According to DFT-HSE06, a (001)-oriented surface of Co$_3$Ca$_2$O$_8$ [P$\bar{1}$, triclinic] (terminated by Ca over 4 O, from the bulk band edges) has an E$_{vac}$ − E$_{VBM}$ of 3.77 eV. At the DFT-r2SCAN level, a (010)-oriented surface of MnCu$_2$GeSe$_4$ [Pmn2$_1$, orthorhombic] (terminated by 2 Se over 2 Cu, from the bulk band edges) shows an E$_{vac}$ − E$_{VBM}$ of 5.09 eV. According to r2SCAN+rVV10, a (0001)-oriented surface of ordered W$_{0.25}$Mo$_{0.75}$Se$_2$ [P$\bar{6}$m2, hexagonal] (terminated by Se over Mo, Se, Se, Mo, Se, Se and W, from the bulk band edges) has an E$_{vac}$ − E$_{VBM}$ of 5.15 eV. According to DFT-HSE06, a (01$\bar{1}$2)-oriented surface of LaSb$_5$O$_{12}$ [R$\bar{3}$m, rhombohedral] (terminated by SbO$_3$ over O, from the bulk band edges) has an E$_{vac}$ − E$_{VBM}$ of 7.62 eV. According to DFT-r2SCAN, the (100) surface of Ca2MgSi2O7 [P21/c] (ending in half a plane of O over Ca, from the bulk band edges) has an E$_{vac}$ − E$_{VBM}$ of 6.48 eV. According to DFT-HSE06, a (010)-oriented surface of PdK$_2$As$_2$ [Cmcm, orthorhombic] (terminated by K over 2 As, from the bulk band edges) has an E$_{vac}$ − E$_{VBM}$ of 2.41 eV. According to DFT-HSE06, a (010)-oriented surface of NiAgF$_3$ [Cmcm, orthorhombic] (terminated by Ag over 2 F, from the bulk band edges) has an E$_{vac}$ − E$_{VBM}$ of 6.05 eV. At the r2SCAN+rVV10 level, a (101)-oriented surface of bismuth disulfide [P2$_1$, monoclinic] (terminated by S over Bi, from the bulk band edges) shows an E$_{vac}$ − E$_{VBM}$ of 5.43 eV. At the DFT-HSE06 level, the (001) surface of MgHg4S5 [I-4m2] (ending in half a plane of Hg over S, Hg, S, Hg, S and Mg, from the bulk band edges) shows an E$_{vac}$ − E$_{VBM}$ of 5.96 eV. At the DFT-HSE06 level, a (100)-oriented surface of NbCuO$_3$F [P$\bar{1}$, triclinic] (terminated by F over CuNbO$_2$, from the bulk band edges) shows an E$_{vac}$ − E$_{VBM}$ of 8.78 eV. According to DFT-r2SCAN, a (11$\bar{2}$0)-oriented surface of BiAg$_3$S$_3$ [R3c, rhombohedral] (terminated by Ag over AgS$_2$, from the bulk band edges) has an E$_{vac}$ − E$_{VBM}$ of 5.08 eV. At the DFT-HSE06 level, the (100) surface of KAu(SO4)2 [C2/c] (ending in O over S, O and O, from the bulk band edges) shows an E$_{vac}$ − E$_{VBM}$ of 10.21 eV. At the DFT-HSE06 level, a (20$\bar{1}$)-oriented surface of Ag$_3$P$_{11}$ [Cm, monoclinic] (terminated by Ag over P, from the bulk band edges) shows an E$_{vac}$ − E$_{VBM}$ of 5.24 eV. At the DFT-HSE06 level, a (11$\bar{1}$)-oriented surface of Co$_2$Ca$_3$O$_6$ [C2/c, monoclinic] (terminated by 2 Ca over 2 O, from the bulk band edges) shows an E$_{vac}$ − E$_{VBM}$ of 4.23 eV. According to DFT-HSE06, a (02$\bar{2}$1)-oriented surface of HfSr$_4$O$_6$ [R$\bar{3}$c, rhombohedral] (terminated by O (out of Sr$_2$O$_2$) over O and Sr, from the bulk band edges) has an E$_{vac}$ − E$_{VBM}$ of 5.09 eV. According to r2SCAN+rVV10, the (101) surface of KSn2Cl5 [I4/mcm] (ending in half a plane of Cl over Cl and Sn, from the bulk band edges) has an E$_{vac}$ − E$_{VBM}$ of 6.55 eV. At the DFT-r2SCAN level, a (101)-oriented surface of La$_5$Li$_5$Si$_4$N$_{12}$ [P$\bar{4}$b2, tetragonal] (terminated by Li over La, N, LiSi (out of LiLaSiN$_2$) and N, from the bulk band edges) shows an E$_{vac}$ − E$_{VBM}$ of 3.72 eV. According to DFT-HSE06, a (011)-oriented surface of sodium tellurite [P2$_1$/c, monoclinic] (terminated by O over Te, from the bulk band edges) has an E$_{vac}$ − E$_{VBM}$ of 5.85 eV. At the r2SCAN+rVV10 level, the (01-18) surface of tetradymite-type Sb2Te2Se [R-3m] (ending in Te over Sb, from the bulk band edges) shows an E$_{vac}$ − E$_{VBM}$ of 4.58 eV. According to DFT-HSE06, a (100)-oriented surface of β-sodium aluminum hexahydride [Fm$\bar{3}$m, cubic] (terminated by H over 2 Na, from the bulk band edges) has an E$_{vac}$ − E$_{VBM}$ of 5.07 eV. According to DFT-HSE06, a (11$\bar{2}$0)-oriented surface of ZnCdTeSe [R3m, rhombohedral] (terminated by ZnCdTeSe over ZnCdTeSe, from the bulk band edges) has an E$_{vac}$ − E$_{VBM}$ of 5.84 eV. At the DFT-HSE06 level, the (100) face of Cs2PdI2Br4 [I4/mmm] (outermost layer 2 Br, subsurface Cs2PdI2, from the bulk band edges) shows an E$_{vac}$ − E$_{VBM}$ of 6.98 eV. According to DFT-HSE06, the (100) surface of Bi2OS2 [Cmc21] (ending in Bi2OS2 over Bi2OS2, from the bulk band edges) has an E$_{vac}$ − E$_{VBM}$ of 5.21 eV. According to DFT-r2SCAN, a (111)-oriented surface of half-Heusler NiTbSb [F$\bar{4}$3m, cubic] (terminated by Sb over Ni, from the bulk band edges) (remark: 4f levels left out) has an E$_{vac}$ − E$_{VBM}$ of 5.11 eV. According to DFT-r2SCAN, a (103)-oriented surface of Sc$_2$Ba$_3$O$_6$ [I4/mmm, tetragonal] (terminated by Ba over 2 O, from the bulk band edges) has an E$_{vac}$ − E$_{VBM}$ of 3.26 eV. According to DFT-HSE06, a (001)-oriented surface of copper(I) vanadate [I$\bar{4}$2m, tetragonal] (terminated by a half layer of Cu over 2 O, from the bulk band edges) has an E$_{vac}$ − E$_{VBM}$ of 5.01 eV. According to r2SCAN+rVV10, a (101)-oriented surface of MnBa$_2$S$_3$ [Pnma, orthorhombic] (terminated by Mn over 2 S, from the bulk band edges) has an E$_{vac}$ − E$_{VBM}$ of 4.88 eV. According to DFT-HSE06, a (100)-oriented surface of Ga$_2$TeSe$_4$ [I4/m, tetragonal] (terminated by 2 Se over Ga$_2$Te, from the bulk band edges) has an E$_{vac}$ − E$_{VBM}$ of 6.44 eV. According to r2SCAN+rVV10, the (11-1) surface of Cs2GeSe3 [C2/m] (ending in Cs over Se, from the bulk band edges) has an E$_{vac}$ − E$_{VBM}$ of 4.44 eV. At the DFT-HSE06 level, a (0001)-oriented surface of ordered InTe$_{0.5}$Se$_{0.5}$ [P$\bar{6}$m2, hexagonal] (terminated by Se over In, from the bulk band edges) shows an E$_{vac}$ − E$_{VBM}$ of 5.39 eV. At the DFT-HSE06 level, a (10$\bar{1}$16)-oriented surface of ordered CdTe$_{0.75}$Se$_{0.25}$ [R3m, rhombohedral] (terminated by Cd$_4$Te$_3$Se over Cd$_4$Te$_3$Se, from the bulk band edges) shows an E$_{vac}$ − E$_{VBM}$ of 5.71 eV. At the DFT-HSE06 level, the (101) surface of Bi2SeS2 [Immm] (ending in Bi over S, from the bulk band edges) shows an E$_{vac}$ − E$_{VBM}$ of 5.04 eV.